Simulation summary

Task: estimate the transition-state theory on r2SCAN+rVV10 result for the reaction [C8H17O3P]H* + Ru(EtCp)2 → [C8H17O3P]Ru(EtCp)* + EtCpH (Ru(EtCp)2 = bis(ethylcyclopentadienyl)ruthenium) at a full inhibitor layer of octylphosphonic acid (bound by OctPO3H2 + OH* → PC8H18O3* + H2O; 4.1 per nm²) on a-SiO₂ with an OH site density of 4.1 sites/nm² (1.45 nm² periodic slab, gas held at 10 Pa) (remark: not checked against measurements; from a constrained structure, not a true saddle; one patch of a glass that a learned potential made; the slab has a lower form; with estimated vibrations).
Answer: Arrhenius activation energy of the reaction from the adsorbed state at 250 °C 5.65 eV, log10 of the first-order pre-exponential factor for reaction of the adsorbed species in s⁻¹ at 250 °C 11.1, log10(k/s⁻¹) from the adsorbed state at 250 °C -43.3 and log10 γ (γ = reaction probability per collision) at 250 °C -56.6

Task: estimate the transition-state theory on rev-vdW-DF2//r2SCAN+rVV10 result for the reaction Ta(NtBu)(NMe2)3 → C10H26N4Ta* + H* (by C-H scission; Ta(NtBu)(NMe2)3 = (tert-butylimido)tris(dimethylamido)tantalum) at a full inhibitor layer of aniline (bound by aniline → C6H6N* + ½ H2; 2.7 per nm²), less one molecule per cell, on bare W(110) surface (1.48 nm² periodic slab, gas held at 10 Pa) (remark: not checked against measurements; its electronic state is in doubt; with estimated vibrations).
Answer: Arrhenius activation energy of the reaction from the adsorbed state at 250 °C 0.46 eV and log10(k/s⁻¹) from the adsorbed state at 250 °C 4.7